Calculations on AuSi$_{2}$P$_{3}$ (Imm2) with PBEsol yield a bulk modulus K of 103 GPa.
Calculations on hafnium zirconium vanadium nitride (HfZr$_{2}$VN$_{4}$) (P3m1) with PET-OMat-S (machine-learned potential) yield a bulk modulus K of 245 GPa.